Computed values

| crystal | case | method | remark | defect level (-1/-2) above E$_{V}$ of a-Al$_{2}$O$_{3}$ [eV] |
|---|---|---|---|---|
| an O vacancy near the interface of amorphous Al2O3 on amorphous SiO2 | 2.6 Å into the amorphous Al2O3 from interface 1 | r2SCAN | one site in one model; a metastable level in HSE06; the glass itself may hold the carrier; the same calculation in HSE06 missed its lab check | 4.14 |